compound & case & functional & remark & adsorption energy E$_{ads}$ (negative = exothermic) [eV] \\
\hline
Hf(NEtMe)4 adsorbed on Ru(0001), with a quarter layer of O in hcp hollows (2×2) & non-dissociative adsorption, θ = 0.57 nm⁻² & r2SCAN+rVV10 & not checked against measurements & -2.91 \\